Task: estimate the PBEsol on HSE06 geometries result for a tin–silver defect pair (Sn(Zn)–Ag(Zn)) in wurtzite zinc monoxide (spin-1/2 center with charge +2 and roughly C1 symmetry).
Answer: net spin on all the Ag atoms 0.31 electrons, net spin on all the O atoms 0.59 electrons, net spin on all the Sn atoms 0.00 electrons and net spin on all the Zn atoms 0.10 electrons

Task: estimate the DD-PBE0 on HSE06 geometries result for a silver substitutional on silicon in beta-trisilicon tetranitride (P6_3/m) (charge state 0, total spin 3/2, point group approx. Cs).
Answer: net spin on all the Ag atoms 0.72 electrons, net spin on all the N atoms 2.21 electrons and net spin on all the Si atoms 0.07 electrons

Task: estimate the r²SCAN on HSE06 geometries result for Ag on Hf's site in HfZrO4 (Pc) (polar orthorhombic phase, Hf and Zr in alternate (001) planes, charge -2, spin 1/2, about C1 symmetry).
Answer: net spin on all the Ag atoms 0.48 electrons, net spin on all the Hf atoms 0.01 electrons, net spin on all the O atoms 0.51 electrons and net spin on all the Zr atoms 0.00 electrons